Calculated properties

aqueous [Ce(H2NSO3)(H2O)8]²⁺, tricapped trigonal prismatic, doublet, ligand bound by 1 sulfuryl O; ligand, in any protonation state: sulfamate by ωB97M-V/SMD//B3LYP-D4 with no outer waters => Wiberg bond order from cerium to the ligand's sulfuryl O 0.33, lowest Ce–OH2 Wiberg bond index 0.28, WBI_max(Ce–OH₂) 0.32